1. CsAgPtF6 in P312, #149: r2SCAN+D3(BJ)-ATM direction-averaged optical dielectric constant 2.272, long-wavelength index of refraction (isotropic average) 1.507, refractive index difference ne − no -0.102
2. Li2MgGeSe2S2 in C2: HSE E_mix (ref. Li2MgGeS4 and Li2MgGeSe4, both I-4) 5.333 meV per atom
3. Cd3Se2Te in I-4m2, #119: GGA-PBEsol directionally averaged hole effective mass (harmonic mean) 0.119 m0
4. Sn2PtS4Se2 in P3m1, #156: r2SCAN+D3(BJ) (remark: without LO-TO splitting) highest optical phonon frequency at Γ 352 1/cm
5. SrVF6 in R-3m, #166, (11-20) biaxial strain, ε = +2%: r²SCAN largest on-site spin moment 0.832 Bohr magnetons, E(ε) − E(0) 0.523 meV per atom, direction-averaged in-plane stress σip (positive for tension) 1.016 GPa
6. Zr4Mo in I4/m: HSE average DOS within approximately ±0.2 eV of the Fermi level 0.950 states/eV per atom
7. Mg4PdIn in I422, #97: HSE (remark: without LO-TO splitting) highest optical phonon frequency at Γ 265 1/cm
8. CsAu in Fm-3m, #225: ωB97X calculated smallest direct gap 6.121 eV
9. TiNbC2 in Pmm2, #25: r²SCAN (remark: without LO-TO splitting) highest optical phonon frequency at Γ 579 1/cm
10. Ag4AuSn in C2, #5, -3.6% uniaxial strain parallel to [001]: r²SCAN average DOS within approximately ±0.2 eV of the Fermi level 0.271 states/eV per atom, axial stress under uniaxial loading (tensile positive) -2.329 GPa
11. MnFe2 in Cmcm, #63, (100) biaxial strain, ε = +2.4%: GGA-PBEsol calculated band gap 0.00 eV
12. NiAsS4 in C2/m: rVV10 (remark: without LO-TO splitting) highest optical phonon frequency at Γ 336 1/cm
13. Ti3Te2 in I4/mmm, #139: HSE06+D3(BJ) calculated band gap 0.00 eV
14. ScAl2N3 in I-4m2, #119: SevenNet-0 (machine-learned potential) ΔHf -1.45 eV per atom
15. Ca2AuAg in P4/mmm, #123: optPBE-vdW cell volume per atom 24.7 Å^3/atom
16. CsRb2SbF6 in R3, #146: PBEsol+D3 calculated smallest direct gap 4.288 eV
17. rocksalt ZrS in Fm-3m, #225: r²SCAN (remark: without LO-TO splitting) highest optical phonon frequency at Γ 242 1/cm
18. SrAuCuSi2 in I-4m2, #119, -1.6% uniaxial strain parallel to [001]: GGA-PBEsol average DOS within approximately ±0.2 eV of the Fermi level 0.315 states/eV per atom, E(ε) − E(0) 1.765 meV per atom, axial stress under uniaxial loading (tensile positive) -2.006 GPa
19. Zr3NbCN3 in Amm2, #38: r²SCAN cell length a 3.232 Å, b lattice parameter 6.468 Å, c-axis lattice parameter 9.145 Å, ρ_calc 7.305 g/cm³, mean nearest-neighbour distance 2.249 Å
20. ordered Zn0.5Hg0.5Se in P3m1, #156: SOGGA11 ΔHf -0.39 eV per atom
21. Li2SiSe3 in Imm2, #44: SevenNet-0 (machine-learned potential) minimum optical phonon frequency ω_min at the Γ point (imaginary modes negative) 51.07 1/cm
22. Mg3ZnSe4 in P4/mmm: SevenNet-l3i5 (machine-learned potential) ΔHf -1.01 eV per atom
23. Ag2B2SeTe3 in C2, #5, (001) biaxial strain, ε = -1.5%: HSE calculated band gap 1.68 eV
24. 1T-VSe2 in P-3m1, +1.6% biaxial strain in the (0001) plane, other dimensions held: GGA-PBEsol net spin moment 0.28 μB/atom